Formula & Symmetry & Theory & Formation energy per atom [eV atom⁻¹] \\
\hline
TlCd5O7H6F5 & #6 & r2SCAN+rVV10 & -1.58 \\